Simulation summary

Crystal & Method & Remark & Migration barrier of the As_Cu–V_Cu complex [eV] \\
\hline
As diffusion in bulk fcc Cu & DFT-PBEsol & the same calculation in r2SCAN missed its lab check & 0.82 \\